Simulation summary

We ran r²SCAN+rVV10 on Be₂ClF₇ in Cc and found that its density is 2.47 g/cm³, its energy above competing phases is 25 meV/atom and its cohesive energy is 3.91 eV/atom.

We ran r²SCAN+rVV10 on AgBS₂ in Ima2 and found that its density is 4.42 g/cm³, its energy above competing phases is -13 meV/atom and its cohesive energy is 4.27 eV/atom.